Crystal & Space group & System & Functional & Remark & Energy of N2's fragments side by side in r2SCAN [eV] \\
\hline
Sc$_2$RuZn$_3$ & R-3m & (10-11)-oriented surface & r2SCAN meta-GGA & on the second side of (10−11), nearest to Sc & -3.17 \\